According to DFT (PBEsol), CsK2OsO4(100) (I-4m2, No. 119) (16.0 Å film) has a density of states within about 0.2 eV of the Fermi level of 0.652 states/eV per atom, a spin polarisation near the Fermi level of 98.12 % and a largest spin moment on one atom of 0.509 μB.
According to DFT (r2SCAN), MgNiP(100) (P4/nmm, No. 129) (5.6 Å film) has a density of states within about 0.2 eV of the Fermi level of 0.597 states/eV per atom.
According to hybrid DFT (HSE06), Ca3ZrPd4(110) (P4/mmm, No. 123) (9.6 Å film) (remark: doubtful) has a density of states within about 0.2 eV of the Fermi level of 0.452 states/eV per atom.
At the optPBE-vdW level, YbPd2Si(010) (Pnma, No. 62) (3.4 Å film) (remark: doubtful) shows a density of states within about 0.2 eV of the Fermi level of 0.743 states/eV per atom.
At the DFT (PBEsol) level, the (100) surface of ScRuPtSn (I-4m2) (6.4 Å film) shows a density of states within about 0.2 eV of the Fermi level of 0.743 states/eV per atom.
At the DFT-LDA level, Mg5Sb (Cmmm, No. 65) shows a density of states within about 0.2 eV of the Fermi level of 0.404 states/eV per atom.
At the DFT (r2SCAN) level, Zr3Ir2PdAl3(10-10) (P-62m, No. 189) (18.5 Å film) shows a density of states within about 0.2 eV of the Fermi level of 0.556 states/eV per atom.
According to SG4, Pt8Al(100) (I4/mmm, No. 139) (12.4 Å film) has a density of states within about 0.2 eV of the Fermi level of 1.163 states/eV per atom.
According to DFT (PBEsol), a (010) thin film of Bi5Sb7 (about 13 Å thick ({11-20} on the underlying hexagonal axes), with Sn for the outermost Sb) has a density of states within about 0.2 eV of the Fermi level of 0.439 states/eV per atom.
At the vdW-DF3-opt2 level, Nb5In2 (C2/m, No. 12) shows a density of states within about 0.2 eV of the Fermi level of 0.925 states/eV per atom.
According to hybrid DFT (HSE06), the (100) surface of Hf4ZrC2N3 (C2/m) (9.3 Å film) has a density of states within about 0.2 eV of the Fermi level of 0.260 states/eV per atom.
At the HISS level, Pd4Cu3In2(010) (C2/m, No. 12) (8.1 Å film) shows a density of states within about 0.2 eV of the Fermi level of 0.272 states/eV per atom.
At the hybrid DFT (HSE06) level, Ta2Nb4CN5(100) (C2/m, No. 12) (16.9 Å film) shows a density of states within about 0.2 eV of the Fermi level of 0.230 states/eV per atom.
At the HISS level, a (110) thin film of ZrTiCu (about 9 Å thick, with Ag for the outermost Cu) shows a density of states within about 0.2 eV of the Fermi level of 0.459 states/eV per atom, a spin polarisation near the Fermi level of 21.22 % and a largest spin moment on one atom of 1.385 μB.
As measured, MnGaGe (Cu2Sb type, P4/nmm) has an ordered moment of 1.66 μB (for Mn, M(I) site). At the hybrid DFT (HSE06) level, MnGaGe (I4/mmm, No. 139) shows a density of states within about 0.2 eV of the Fermi level of 0.358 states/eV per atom, a spin polarisation near the Fermi level of -23.40 % and a largest spin moment on one atom of 3.383 μB.
At the DFT (PBEsol) level, the (110) surface of MgPd5Ag4 (P4/mmm) (6.7 Å film) (remark: doubtful: the cells may differ in a second way, such as a distortion that only some of them made, so their differences needn't come from the stated change) shows a density of states within about 0.2 eV of the Fermi level of 0.341 states/eV per atom.
According to DFT (PBEsol), Ag9Cu(110) (Pmmm, No. 47) (9.3 Å film) (remark: doubtful) has a density of states within about 0.2 eV of the Fermi level of 0.395 states/eV per atom.
According to DFT (PBEsol), Cd6SSe5(100) (Cmmm, No. 65) (8.4 Å film) has a density of states within about 0.2 eV of the Fermi level of 0.236 states/eV per atom.
According to hybrid DFT (HSE06), Ti4TaAl5(110) (P4/mmm, No. 123) (7.9 Å film) has a density of states within about 0.2 eV of the Fermi level of 0.654 states/eV per atom.
At the DFT (PBEsol) level, Cu8Si(100) (I4/mmm, No. 139) (15.0 Å film) shows a density of states within about 0.2 eV of the Fermi level of 0.304 states/eV per atom.
According to DFT (PBEsol), the (100) surface of HfRuPtSi2 (I-4m2) (5.9 Å film) has a density of states within about 0.2 eV of the Fermi level of 0.727 states/eV per atom.
According to DFT-LDA, Sc2CoGa(110) (Fm-3m, No. 225) (9.0 Å film) (remark: not the ground state) has a density of states within about 0.2 eV of the Fermi level of 0.789 states/eV per atom and a largest spin moment on one atom of 0.000 μB.
At the HSEsol level, the (110) surface of Ag4Si (P-421c) (7.7 Å film) (remark: doubtful) shows a density of states within about 0.2 eV of the Fermi level of 0.196 states/eV per atom.
At the rVV10 level, a nanosheet of HfMoSn2Se8 (C2/m, No. 12) (2 layers) (remark: not the ground state; doubtful: the cells may differ in a second way, such as a distortion that only some of them made, so their differences needn't come from the stated change) shows a density of states within about 0.2 eV of the Fermi level of 0.401 states/eV per atom, a spin polarisation near the Fermi level of 13.66 % and a largest spin moment on one atom of 0.440 μB.
At the DFT-LDA level, RuRh2(001) (I4/mmm, No. 139) (5.7 Å film) shows a density of states within about 0.2 eV of the Fermi level of 1.327 states/eV per atom.
At the DFT (r2SCAN) level, MnAu2Zn(110) (Fm-3m, No. 225) (6.6 Å film) shows a density of states within about 0.2 eV of the Fermi level of 0.370 states/eV per atom, a spin polarisation near the Fermi level of -17.24 % and a largest spin moment on one atom of 4.456 μB.
At the HSE06+D3(BJ) level, Sc2PTe2 (R-3m, No. 166) shows a density of states within about 0.2 eV of the Fermi level of 0.371 states/eV per atom.
According to DFT (r2SCAN), the (110) surface of Y4AgAl3 (P4/mmm) (5.0 Å film) has a density of states within about 0.2 eV of the Fermi level of 0.891 states/eV per atom.
According to hybrid DFT (HSE06), Fe4Pt (I4/m, No. 87) has a density of states within about 0.2 eV of the Fermi level of 0.351 states/eV per atom, a spin polarisation near the Fermi level of -41.34 % and a largest spin moment on one atom of 3.143 μB.
At the vdW-DF3-opt1 level, Hf2Ti2BiSb (I4mm, No. 107) shows a density of states within about 0.2 eV of the Fermi level of 0.638 states/eV per atom.
According to hybrid DFT (HSE06), LiMoOsAl(110) (F-43m, No. 216) (8.5 Å film) has a density of states within about 0.2 eV of the Fermi level of 0.445 states/eV per atom.
According to GAM, BaPtSi3 (I4mm, No. 107) has a density of states within about 0.2 eV of the Fermi level of 0.349 states/eV per atom.